α-AlF3 (R-3c), Ba on Al's site; HSE06 hybrid DFT (remark: this charge state isn't settled); distance from the Ba atom to its nearest neighbour, F (charge +3) 2.43 Å; displacement of the Ba atom from the lattice site (charge +3) 1.41 Å; distance from the Ba atom to its nearest neighbour, F (charge +1) 2.35 Å; displacement of the Ba atom from the lattice site (charge +1) 0.49 Å; distance from the Ba atom to its nearest neighbour, F (charge 0) 2.35 Å; displacement of the Ba atom from the lattice site (charge 0) 0.75 Å